Simulation summary

Compound, Symmetry, Theory, Remark, E_form [eV atom⁻¹], measured
Bi3SbTe6, R3m, SevenNet-0+D3(BJ) (machine-learned potential), -, -0.23, -
Co4Fe2InPb, R-3m, SevenNet-0 (machine-learned potential), -, 0.18, -
Ag2O6TiW, R3, PBEsol, doubtful: it includes the strain energy of another functional's geometry, -1.74, -
B1 indium nitride, -, PBEsol, -, 0.14, InN (P63mc): formation enthalpy -4.8 kcal/mol (298 K)
elpasolite CLLB, -, SCAN, doubtful: it includes the strain energy of another functional's geometry, -2.22, -
Si4C3Ge, P-43m, LDA, -, 0.21, -
BiRhO2S, P4mm, PBE, -, -0.62, -
BST50, Fm-3m, PBE, doubtful: it includes the strain energy of another functional's geometry, -3.26, -
Hf2ZrGeO8, R3m, r2SCAN+D3(BJ)-ATM, doubtful: it includes the strain energy of another functional's geometry, -3.06, -
Ni6Pd, Immm, PET-OMat-S (machine-learned potential), -, 0.02, -
CuFPPb, P4/mmm, PBEsol, -, -0.54, -
CuI2Ir2P2, F-43m, LDA, doubtful: it includes the strain energy of another functional's geometry, -0.10, -